{"formula": "trigonal Pb2HgS3", "sg": "P3m1, #156", "xc": "HSE06@PBE", "theoretical energy band gap [eV]": 1.01}
{"formula": "monoclinic Rb4NiV2O6", "sg": "C2/m, #12", "xc": "PBE+U", "ΔHf [eV atom⁻¹]": -1.74}